According to r2SCAN+rVV10, Si₀.₂₉₆C₀.₃₅₂N₀.₃₅₂:H glass (46 at.% H, 2.054 g/cm3) (remark: a learned potential made the glass) has a Young's modulus of 108 GPa, a mean coordination of 3.59, a mean bond length of 1.733 Å, a formation energy of -0.406 eV/atom and a pressure of 1.7 GPa.

At the DFT (r2SCAN) level, titanium zinc niobium oxide glass (Ti₀.₆₃Zn₀.₂₂Nb₀.₁₅O₁.₈₅₅) (remark: a learned potential made the glass) shows a static dielectric constant of 26.9.

According to DFT (r2SCAN), aluminum hafnium silicon oxide glass (Al₀.₄₇Hf₀.₃₅Si₀.₁₈O₁.₇₆₅) (remark: a learned potential made the glass) has a static dielectric constant of 11.1.

According to r2SCAN+rVV10, Hf/Si-doped ZrO₂ glass (12 cation % Hf and 5 cation % Si) (remark: a learned potential made the glass) has a density of 5.955 g/cm³, a Young's modulus of 151 GPa, a mean coordination of the cations of 6.54, a mean bond length of 2.118 Å and a formation energy of -3.63 eV/atom.

According to r2SCAN+rVV10, Si-Zn-O glass (cation ratio Si:Zn = 87:13) (remark: a learned potential made the glass) has a density of 2.465 g/cm³, a Young's modulus of 60.4 GPa, a mean coordination of the cations of 3.92, a mean bond length of 1.654 Å and a formation energy of -2.83 eV/atom.

At the r2SCAN+rVV10 level, SiZrYON glass (27.7 at.% Si, 8.4 at.% Zr, 4 at.% Y, 23.4 at.% O and 36.5 at.% N) (remark: a learned potential made the glass) shows a density of 3.738 g/cm³, a Young's modulus of 163 GPa, a mean coordination of the cations of 4.61, a mean bond length of 1.923 Å and a formation energy of -1.97 eV/atom.

According to r2SCAN+rVV10, silicon phosphorus titanium boron oxide glass (Si₀.₅P₀.₂₈Ti₀.₁₅B₀.₀₇O₂.₁₀₅) (remark: a learned potential made the glass) has a density of 2.487 g/cm³, a Young's modulus of 62.8 GPa, a mean coordination of the cations of 4.10, a mean bond length of 1.634 Å and a formation energy of -2.77 eV/atom.

According to DFT (r2SCAN), Ge-Se-As glass (31 at.% Se and 19 at.% As, balance Ge) (remark: a learned potential made the glass) has a static dielectric constant of 20.2.